Simulation summary

Q: What does MACE-MPA-0 (machine-learned potential) give for the (010) surface of ScInN2 (C2/m) (4.8 Å film)?
A: The surface formation energy is 2.00 J/m².